Compound, Symmetry, Case, Method, Remark, Result, measured
L10 FeNi, -, at 1.5 GPa, WC, -, mean density of states in a window of roughly ±0.2 eV centred on E_F 0.624 states/eV per atom; mean Fermi speed 4.646 10⁵ m/s; spin polarization P close to the Fermi level -47.94 %; max. atomic spin moment m_s 2.679 μB, "Fe0.5Ni0.5 (alloy, Fm-3m) at ambient pressure: ordered moment 2.54 μB (single crystal, for Fe, 300 K, disordered, neutron scattering)"
tetragonal AuCdSb₃, I4mm, -, PBE, doubtful, mean density of states in a window of roughly ±0.2 eV centred on E_F 0.495 states/eV per atom, -